DFT results

With GGA-PBEsol, we obtain for Cu5Sn (No. 155) a ΔHf of 0.0 eV per atom.
With GGA-PBEsol, we obtain for α-Fe2O3 (11-20) (9.4 Å film) (remark: doubtful: the cells may be in different spin or electronic states, so their differences needn't come from the stated change) a surface energy γ of 1.4 J/m^2. As measured, Fe2O3 (R-3c) has a mean surface energy of 1.357 J/m².